DFT results

PET-MAD (a learned potential) gives O2 on the (0001) face of ruthenium with 3/8 of a monolayer of O adatoms at sites away from the pair an O2 dissociation barrier of 0.00 eV and a dissociative chemisorption energy ΔE_diss of O2 of -6.09 eV.
PET-MAD (a learned potential) predicts that O2 on a monolayer of Ag on Pt(111), with oxygen at 1/4 ML has an O2 dissociation barrier of 0.25 eV and a dissociative chemisorption energy ΔE_diss of O2 of 0.251 eV.
BEEF-vdW (Quantum ESPRESSO, free layers: 2, k points: 12, layers: 4) gives O2 on O-covered W(110) (θO = 1/4 ML) an O2 dissociation barrier of 0.00 eV, a dissociative chemisorption energy ΔE_diss of O2 of -7.69 eV and a Φ before O2 adsorption of 5.05 eV.
BEEF-vdW (Quantum ESPRESSO) predicts that O2 on Os_ML/Tc(0001) (ε = -4.8%, θO = 3/4 ML) has an O2 dissociation barrier of 1.1 eV and a dissociative chemisorption energy ΔE_diss of O2 of -1.74 eV.
PET-MAD (a learned potential) predicts that O2 on O(1/4 ML)/Rh(1 ML)/Ti(0001) has an O2 dissociation barrier of 0.00 eV and a dissociative chemisorption energy ΔE_diss of O2 of -4.98 eV.
BEEF-vdW (VASP) gives O2 on 1 ML Rh/Ir(111) with 3/8 ML coadsorbed oxygen (beside the pair) an O2 dissociation barrier of 0.28 eV, a dissociative chemisorption energy ΔE_diss of O2 of -1.89 eV and a Φ before O2 adsorption of 6.35 eV.
the mean of r2SCAN and BEEF-vdW predicts that O2 on O(1/4 ML)/W(1 ML)/Re(0001) has an O2 dissociation barrier of 0.00 eV, a dissociative chemisorption energy ΔE_diss of O2 of -8.07 eV and a Φ before O2 adsorption of 5.11 eV.
BEEF-vdW (Quantum ESPRESSO) gives O2 on a Nb(110)-supported Au monolayer at +8% strain with no preadsorbed species an O2 dissociation barrier of 0.40 eV, a dissociative chemisorption energy ΔE_diss of O2 of -2.86 eV and a Φ before O2 adsorption of 4.55 eV.
r2SCAN (VASP, free layers: 2, k points: 12, layers: 4) predicts that O2 on 1 ML Pt/Ru(0001) (clean surface) has an O2 dissociation barrier of 0.87 eV, a dissociative chemisorption energy ΔE_diss of O2 of -0.648 eV and a Φ before O2 adsorption of 5.52 eV.
HSE06 (our DFT code) gives O2 on a monolayer of Ru on Re(0001), with oxygen at 3/4 ML an O2 dissociation barrier of 0.80 eV, a dissociative chemisorption energy ΔE_diss of O2 of -3.33 eV and a Φ before O2 adsorption of 6.65 eV.
PET-MAD (a learned potential) gives O2 on Cd_ML/Re(0001) (ε = +6%, θO = 1/4 ML) an O2 dissociation barrier of 0.00 eV and a dissociative chemisorption energy ΔE_diss of O2 of -3.20 eV.
PET-MAD (a learned potential) predicts that O2/Au(111) (clean surface, strain ε = +3%) has an O2 dissociation barrier of 0.00 eV and a dissociative chemisorption energy ΔE_diss of O2 of -2.03 eV.
r2SCAN (VASP) predicts that O2 on a monolayer of Os on Cu(111) at +4% strain, with oxygen at 3/4 ML has an O2 dissociation barrier of 1 eV, a dissociative chemisorption energy ΔE_diss of O2 of -2.89 eV and a Φ before O2 adsorption of 6.31 eV.
HSE06 (VASP) predicts that O2 on Re(0001) subjected to +3% strain in the presence of 3/4 ML of O adatoms has an O2 dissociation barrier of 0.25 eV, a dissociative chemisorption energy ΔE_diss of O2 of -6.70 eV and a Φ before O2 adsorption of 6.26 eV.
PET-MAD (a learned potential) gives O2 on Re_ML/Os(0001) (ε = -3%, θO = 3/4 ML) an O2 dissociation barrier of 0.00 eV and a dissociative chemisorption energy ΔE_diss of O2 of -7.02 eV.
r2SCAN (VASP) gives O2 on Os(0001), with oxygen at 3/4 ML an O2 dissociation barrier of 0.69 eV, a dissociative chemisorption energy ΔE_diss of O2 of -2.53 eV and a Φ before O2 adsorption of 6.08 eV.
HSE06 (VASP) predicts that O2 on the (111) face of nickel with 3/8 of a monolayer of O adatoms at sites away from the pair has an O2 dissociation barrier of 0.37 eV, a dissociative chemisorption energy ΔE_diss of O2 of -0.0108 eV and a Φ before O2 adsorption of 6.53 eV.
BEEF-vdW (VASP) predicts that O2 on O-covered Ir(111) (θO = 1/2 ML) has an O2 dissociation barrier of 0.32 eV, a dissociative chemisorption energy ΔE_diss of O2 of -1.09 eV and a Φ before O2 adsorption of 6.44 eV.
PET-MAD (a learned potential) predicts that O2 on O(1/2 ML)/Cu(1 ML)/Pt(111) has an O2 dissociation barrier of 0.00 eV and a dissociative chemisorption energy ΔE_diss of O2 of -2.55 eV.